Simulation summary

* ordered In₀.₅Ga₀.₅S [No. 187], neutral antisite Ga on the In sublattice, 32-atom cell, from the pure elements: DFT (LDA) (remark: doubtful: it includes the strain energy of another functional's geometry) formation energy -0.21 eV
* PdNaKH₄ [No. 119]: DFT-PBEsol mean electronic relative permittivity 3.234, long-wavelength refractive index (mean over directions) 1.798, birefringence (extraordinary less ordinary index) -0.050
* Si₂GeN₄ [No. 11]: DFT-PBE (remark: doubtful) formation energy -0.66 eV/atom
* Pd₂Co₃, (001) film, about 8 Å thick ({210} on the underlying cubic axes), with Ag for the outermost Pd: LDA (VWN) density of states within about 0.2 eV of the Fermi level 1.165 states/eV per atom, spin polarisation near the Fermi level -70.02 %, largest spin moment on one atom 1.819 μB
* Be₂CaGe₂ [No. 129], neutral Ge-site vacancy (5-fold site), 30-atom cell, from the pure elements: DFT-PBEsol formation energy 2.69 eV
* ordered Cd₀.₅Hg₀.₅I₂ [No. 115], S substitutional on I (next to 2 Cd), 1 in 16: PBE+D3(BJ) lattice constant a 4.381 Å, lattice constant c 12.19 Å, mean distance from the doped site to its 2 nearest neighbours 2.466 Å, change in volume per atom -3.522 %
* CaCo2As2 [I4/mmm]: DFT (r2SCAN) net magnetic moment 0.34 μB/atom
* ordered Hf₀.₂₅Zr₀.₇₅O₂ [No. 25], Y substitutional on Zr (site 2 of 2), 1 in 6: DFT-PBEsol lattice constant a 3.621 Å, lattice constant b 7.222 Å, lattice constant c 5.150 Å, mean distance from the doped site to its 4 nearest neighbours 2.238 Å, change in volume per atom 2.137 %